Density: theory against experiment

Ca2Pb3(AsO4)3Cl (P63/m): experiment: 5.82 g/cm³ (hedyphane, single crystal, specific gravity, natural mineral); 5.81 g/cm³ (hedyphane, average value for the mineral) | calculated: DFT-PBEsol 6.008 g/cm³; DFT-r2SCAN 5.95 g/cm³
RbLuO2 (R-3m): experiment: 7.6 g/cm³ | calculated: DFT-PBEsol 7.575 g/cm³; DFT-PBE 7.223 g/cm³; DFT-HSE06 7.41 g/cm³; DFT-r2SCAN 7.47 g/cm³; r2SCAN+rVV10 7.53 g/cm³
CsV2O5 (P21/c): experiment: 3.87 g/cm³ (monoclinic) | calculated: r2SCAN+U 3.79 g/cm³
marcasite CrSb2: experiment: 7.25 g/cm³ (loellingite, 80 K); 7.24 g/cm³ (loellingite) | calculated: DFT-PBE 7.1 g/cm³; DFT-PBEsol 7.65 g/cm³; r2SCAN+rVV10 7.09 g/cm³; DFT-r2SCAN 6.98 g/cm³
FeTa2O6 (P42/mnm): experiment: 8.13 g/cm³ (tapiolite, calculated from cell for ideal composition, X-ray density); 7.9 g/cm³ (tapiolite); 7.8 g/cm³ (skogbolite, tetragonal, specific gravity of mineral) | calculated: DFT-r2SCAN 8.21 g/cm³; r2SCAN+U 8.15 g/cm³; r2SCAN+U+rVV10 8.21 g/cm³; DFT-PBE 8.02 g/cm³; DFT-PBEsol 8.282 g/cm³
gaudefroyite (Ca4Mn3O3(BO3)3(CO3)): experiment: 3.44 g/cm³ (gaudefroyite, calculated from cell, Mn-deficient composition, X-ray) | calculated: r2SCAN+U 3.52 g/cm³
Na2Ga2SiS6 (Fdd2): experiment: 2.662 g/cm³ (orthorhombic, calculated from X-ray cell) | calculated: DFT-r2SCAN 2.64 g/cm³; r2SCAN+rVV10 2.73 g/cm³
fcc Ne (Fm-3m): experiment: 1.434 g/cm³ (solid, 24.56 K, solid at melting point); 1444 kg/m³, or 1.444 g/cm³ (solid, solid at melting point); 1.503 g/cm³ (fcc, 10 K, X-ray) | calculated: rev-vdW-DF2 1.5 g/cm³
TaAs2 (C2/m): experiment: 10.34 g/cm³ (NbAs2 type, X-ray density, X-ray diffraction) | calculated: DFT-PBE 9.983 g/cm³; r2SCAN+rVV10 10.24 g/cm³; vdW-DF3-opt2 10.16 g/cm³; DFT-r2SCAN 10.13 g/cm³; DFT-PBEsol 10.35 g/cm³
vacancy-ordered double perovskite Rb2PtCl6: experiment: 3.94 g/cm³ (cubic, 291 K) | calculated: DFT-r2SCAN 3.873 g/cm³; DFT-PBE 3.58 g/cm³; DFT-PBEsol 3.981 g/cm³; HSEsol 3.94 g/cm³; DFT-HSE06 3.68 g/cm³
LiBi (P4/mmm): experiment: 7.43 g/cm³ (tetragonal, X-ray) | calculated: r2SCAN+rVV10 7.63 g/cm³; DFT-PBE 7.448 g/cm³; DFT-PBEsol 7.762 g/cm³; DFT-r2SCAN 7.5 g/cm³; DFT (LDA) 8.05 g/cm³
Zn2Ge3O8 (P4332): experiment: 5.72 g/cm³ (ordered spinel, X-ray density) | calculated: r2SCANh 5.76 g/cm³; r2SCAN0 5.83 g/cm³; DFT-r2SCAN 5.71 g/cm³; DFT-HSE06 5.68 g/cm³
Na2TiGeO5 (P4/nmm): experiment: 3.56 g/cm³ (single crystal, X-ray density, X-ray diffraction) | calculated: DFT-HSE06 3.59 g/cm³; DFT-r2SCAN 3.61 g/cm³; DFT-PBE 3.46 g/cm³
rhombohedral AsI3 (R-3): experiment: 4.73 g/cm³ (hexagonal, 298 K); 4.702 g/cm³ (D0_5, trigonal); 4.69 g/cm³ (298 K) | calculated: r2SCAN+D4 4.77 g/cm³; DFT-r2SCAN 4.43 g/cm³
SmOBr (P4/nmm): experiment: 6.616 g/cm³ | calculated: optB86b-vdW 6.67 g/cm³; rev-vdW-DF2 6.63 g/cm³; DFT-PBEsol 6.778 g/cm³; DFT-r2SCAN 6.26 g/cm³; DFT-PBE 5.64 g/cm³
Cs2V5O13 (I4mm): experiment: 3.39 g/cm³ (tetragonal) | calculated: DFT-r2SCAN 3.39 g/cm³; r2SCAN+U+rVV10 3.55 g/cm³; r2SCAN+U 3.38 g/cm³